Calculated properties

According to HSE06 hybrid DFT, cesium sodium hexacyanocobaltate(III) in Fm-3m, cubic has a computed smallest valence-to-conduction band separation at the same k-point of 6.96 eV.
According to HSE06 hybrid DFT, geikielite (MgTiO3) in R-3 has a computed smallest valence-to-conduction band separation at the same k-point of 5.34 eV. As measured, it has a band gap of 3.7 eV (geikielite).
According to HSE06 hybrid DFT, Hf₂SrRaO₆ in P4/mmm, tetragonal has a computed smallest valence-to-conduction band separation at the same k-point of 5.45 eV.
According to r2SCAN+rVV10, SrSeHBr in P6₃mc, hexagonal has a computed smallest valence-to-conduction band separation at the same k-point of 3.75 eV.